Calculated properties

compound	system	method	remark	change in adsorption energy from the clean surface (positive if weaker) [eV]
Ru(CH3C(CH)CHC(CH2)CH3) adsorbed on Ru(10-15) precovered with 13.3 O per nm²	1.35 nm² cell	r2SCAN+rVV10//rev-vdW-DF2	the same calculation in rev-vdW-DF2 missed its lab check on clean surfaces; the layer rearranges into a higher form than its reference, and a lower one may exist; the search may have missed a lower arrangement of the layer; it binds differently on the clean surface	3.17